Simulation summary

## monoclinic Sc2Ti2N3 [C2/m]
DFT (r2SCAN) results
ratio of the two largest principal plasma energies (smaller/larger): 0.86
solar absorptivity of a planar surface: 50 %
visible light transmission (VLT) at 200 nm film thickness: 0.00 %
−Re(ε)/Im(ε) at a wavelength of 555 nm: 0.00
reflectance at 555 nm: 48 %
absolute reflectance anisotropy between polarizations at 555 nm: 12 points

## cubic Tl2SiF6 (thallium(I) hexafluorosilicate) [Fm-3m]
AFQMC on the volume (with the RPA's size correction and r2SCAN+rVV10's curve) results
V_0 (AFQMC): 16.86 Å3/atom

## tetragonal RhVO4 (rhodium vanadate) [P4_3]
hybrid DFT (HSE06) results
formation enthalpy: -1.72 eV atom⁻¹

## LiNbO2 [P63/mmc]
hybrid DFT (HSE06) results
calculated band-gap energy: 2.41 eV